DFT results

## ordered Cs₀.₅Rb₀.₅NbCl₃ [No. 225]
r2SCAN+rVV10 results
mass density: 3.86 g cm⁻³
energy above the lowest-energy combination of other phases: 185 meV atom⁻¹
cohesive energy: 3.99 eV per atom

## Ca-Ir-Be-Zn compound CaIr₄Be₂Zn₂ [No. 139]
r²SCAN results
mass density: 12.16 g cm⁻³
cohesive energy: 4.88 eV per atom
DOS(EF): 0.767 per eV per atom

## AsCdLaO [No. 129]
r²SCAN results
mass density: 6.83 g cm⁻³
energy above the lowest-energy combination of other phases: -83 meV atom⁻¹
cohesive energy: 4.70 eV per atom

## Ca2Er2Mg3 [I4/mmm]
PBE results
mass density: 3.84 g cm⁻³
energy above the lowest-energy combination of other phases: 25 meV atom⁻¹
DOS(EF): 1.10 per eV per atom

## YHfTaO₆ (yttrium hafnium tantalum oxide) [No. 15]
r²SCAN results
mass density: 7.96 g cm⁻³
cohesive energy: 7.48 eV per atom

## Ba-Pt-Cu-Sn compound Ba₂Pt₄CuSn [No. 121]
r²SCAN results
mass density: 11.20 g cm⁻³
energy above the lowest-energy combination of other phases: 504 meV atom⁻¹
cohesive energy: 4.49 eV per atom
DOS(EF): 0.30 per eV per atom

## NaPSSn [No. 24]
r2SCAN+rVV10 results
mass density: 3.28 g cm⁻³
energy above the lowest-energy combination of other phases: 149 meV atom⁻¹
cohesive energy: 3.33 eV per atom

## Li4Fe4MoO10 [C2/m]
r2SCAN+U results
mass density: 4.57 g cm⁻³
energy above the lowest-energy combination of other phases: 56 meV atom⁻¹